GeO2, In migration by the interstitial mechanism, α-quartz, charge +3 | RPA+ on HSE06's orbitals (remark: this method missed its lab check) | Em along [0 0 1] 0.42 eV